First-principles data

moly disilicide (MoSi<sub>2</sub>), (001) slab, roughly 8 Å in thickness, outermost Si sites occupied by Al by DFT (PBE) (remark: doubtful) → electronic DOS in a window of about ±0.2 eV centered on the Fermi energy 0.716 states/eV per atom
triclinic Cu<sub>2</sub>ZnSnSe<sub>2</sub>S<sub>2</sub> (P1, no. 1) by MS2 (remark: doubtful: it includes the strain energy of another functional's geometry) → formation energy per atom -0.38 eV atom⁻¹
trigonal Ti<sub>2</sub>ZrCN<sub>2</sub> (P3m1, no. 156) by DFT (PBEsol) → volume per atom 10.4 Å³/atom
monoclinic CdMgZn<sub>2</sub>Te<sub>4</sub> (Pm, no. 6) by DFT (PBEsol) → bulk elastic modulus 43 GPa